Hf2ZrS6 in R-3, -1% biaxial strain in the (0001) plane; HSE06@PBE; calculated smallest direct gap 2.376 eV
NbMoCN in P3m1; WC+SOC; density of states within about 0.2 eV of the Fermi level 0.189 states/eV per atom; mean Fermi velocity 3.544 10⁵ m/s